Calculated properties

At the r²SCAN+rVV10 level, amorphous As38Se36Te26 (remark: a learned potential made the glass; its conductivities tend to be high) shows a glass-limit thermal conductivity at room temperature from Cahill's formula of 0.25 W/m·K, a κ_min (Cahill-Pohl, high-T limit) of 0.25 W/m·K, a longitudinal acoustic velocity of 2.15 km/s and a shear wave velocity of 1.13 km/s.
At the DFT (r2SCAN) level, amorphous Te70Ga17In13 (remark: a learned potential made the glass) shows an εs of 24.899.
At the r²SCAN+rVV10 level, amorphous Hf0.5Al0.26Zr0.15La0.09O1.09N0.49 (remark: a learned potential made the glass) shows a mass density (ρ) of 7.445 g/cc, a modulus of elasticity in tension of 150.413 GPa, a mean coordination of the cations of 5.678, a mean bond length ⟨d⟩ of 2.123 angstrom and a formation energy of -2.929 eV/atom.
At the hybrid DFT (HSE06) level, a C atom occupying a N site (C_N) in amorphous Al42.86N14.29O42.86 (remark: this method missed its lab check in oxides; a learned potential made the glass) shows a standard deviation of the vertical +2 → +1 trap level above the valence band edge, taken over sites of 0.67 eV, a standard deviation of the vertical 0 → -1 trap level above the valence band edge, taken over sites of 0.37 eV and a standard deviation of the vertical -1 → 0 trap level above the valence band edge, taken over sites of 0.35 eV.